ordered Sb₀.₅PAs₀.₅Ga [#44] | PET-OMAD-S (machine-learned potential) | G_H 28.67 GPa | polycrystalline Young's modulus (Hill) 72.15 GPa
bcc Fe [#229] | LDA | C12 201.6 GPa | C44 150.3 GPa | maximum atom-resolved spin moment 1.976 μ_B | ν (Hill average) 0.301 | polycrystalline longitudinal elastic wave velocity v_l 6.796 km s⁻¹ | polycrystalline transverse sound velocity 3.623 km s⁻¹ [measured: C12 = 141 GPa (α, bcc, single crystal, 298 K), C44 = 116 GPa (bcc, 250 K), ordered moment = 2.18 μB (for Fe, spin moment, 3d plus 4s, neutron diffraction), Poisson's ratio = 0.291 (treated as isotropic solid), longitudinal speed of sound = 6 km/s, transverse speed of sound = 3.24 km/s (α, 298 K)]
CoNiB [#69] | PBE | magnetic moment 0.23 μB/atom
rocksalt TiN, under uniaxial strain of +1.5% in the [111] direction, other dimensions fixed | PBE | calculated E_g 0.00 eV [measured: unstrained TiN (rock-salt (B1), Fm-3m): band gap = 0 eV (a metal, no gap)]
ZnLaSbO [#129] | PBE | K_0 59 GPa
SnSi4Ge5 [I-4m2], -1.5% biaxial strain in the (001) plane | PBE (remark: doubtful) | m_e* 0.27 m_e
ordered Cd₀.₅Mg₀.₅S [#156] | HSE06@PBE | calculated E_g 2.83 eV
SiC [#12] | PBEsol (remark: doubtful: the gap is so narrow that the bands may be crossed or inverted) | calculated minimum direct energy gap 0.975 eV [measured: SiC (cubic, F-43m): smallest direct gap = 6.0 eV (300 K)]